| Compound | Symmetry | Functional | Result |
|---|---|---|---|
| Sc6Ge2BiTe3 | C2/m | r2SCAN | elastic constant C11 139 GPa; elastic constant C12 29.4 GPa; elastic constant C13 34.1 GPa; elastic constant C22 127 GPa; elastic constant C23 54.1 GPa; elastic constant C33 120 GPa |
| La2RhPd3Ge4 | P-4m2 | r2SCAN | elastic constant C11 178 GPa; elastic constant C12 71.9 GPa; elastic constant C13 109 GPa; elastic constant C33 160 GPa; elastic constant C44 53.8 GPa; elastic constant C66 9.9 GPa |
| Sc5CSe5 | C2/m | r2SCAN | DOS at the Fermi level 0.26 per eV per atom |
| K2Zn4Mn2Si4O15 | Imm2 | r2SCAN+U | elastic constant C11 156 GPa; elastic constant C12 87.8 GPa; elastic constant C13 85.6 GPa; elastic constant C22 170 GPa; elastic constant C23 64.3 GPa; elastic constant C33 147 GPa |